First-principles data

Within PBE, a neutral C_i center in Mo3TaN4 (#164) (32 atoms per supercell) is found to have a density of states N(E) averaged over approximately E_F ± 0.4 eV of 0.379 states/eV per atom.

Within MACE-MPA-0 (machine-learned potential), Ta3SiGe5 (#5) is found to have a mean atomic volume of 15.9 Å³ per atom.

A neutral V_O center (4-fold site) in ordered Sn0.5Si0.5O2 (#65) (24 atoms per supercell) was studied in PBE, where its mean outward displacement of first-shell atoms from the defect site equals -0.222 Å and its maximum atomic displacement in the host lattice equals 0.838 Å.

Within PBE, a neutral S_Pb center (next to 4 S and 2 Se) in ordered PbS0.8Se0.2 (#12) (30 atoms per supercell) is found to have a calculated largest gap near E_F of 0.469 eV and a calculated HOMO-LUMO gap of 0.469 eV.

Within r2SCAN, the (001) surface of Mg3Zn2O5 (Immm) (22.7 Å film) is found to have a surface energy σ of 1.85 J/m^2.

Within PET-OMat-S (machine-learned potential), NiPdCo (#156) is found to have a ΔH_f of 0.07 eV atom⁻¹.

ordered AgCl0.5Br0.5 (#166) was studied in PET-OMat-S (machine-learned potential), where its mean atomic volume equals 23.4 Å³ per atom.

The (110) surface of Fe (Fm-3m) (8.4 Å film) was studied in LDA (remark: doubtful), where its calculated band gap equals 0.00 eV. When bulk Fe (Im-3m) is measured, the band gap is 0 eV (a metal, no gap).

Within GFN1-xTB (tight binding), N substituting for C (site 3 of 3) in NbSi5C3Ge3 (P3m1) (16.7% N) is found to have a density of states N(E) averaged over approximately E_F ± 0.4 eV of 0.559 states/eV per atom.

the NiCoGeSi (010) surface (#26) (17.7 Å thick film) was studied in PBE, where its WF equals 4.31 eV.

Within Stillinger-Weber (force field), ordered HgS0.5Te0.5 (#156) is found to have a mean atomic volume of 29.0 Å³ per atom.

The (110) surface of chalcopyrite CuGaSe2 (I-42d) (7.9 Å film) was studied in LDA (remark: doubtful: it includes the strain energy of another functional's geometry), where its surface energy σ equals 0.64 J/m^2.

The (001) surface of orthorhombic NiGe (Pnma) (5.8 Å film) was studied in LDA (remark: doubtful: it includes the strain energy of another functional's geometry), where its surface energy σ equals 1.76 J/m^2.

A neutral B vacancy (next to 6 B) in B6P (R-3m) (28-atom cell, P-rich) was studied in LDA (remark: doubtful: it includes the strain energy of another functional's geometry), where its formation enthalpy equals 4.69 eV.

Within PBE+D3(BJ), a Ga_Ca center in ZnCa4O5 (#87) (8.33% Ga-doped) is found to have a calculated largest gap near E_F of 1.647 eV and a calculated HOMO-LUMO gap of 0.000 eV.

Within PET-OMat-S (machine-learned potential), Pt2CoTi3GeSi2 (#38) is found to have a bulk modulus B_0 of 174 GPa.